DFT results

[LDA] Ag2Cl6Rh (R-3): lowest optical phonon at the zone centre (negative if imaginary) = 40.73 cm⁻¹
[PBEsol] MgMnSc2 (P4/mmm): lowest optical phonon at the zone centre (negative if imaginary) = 134.3 cm⁻¹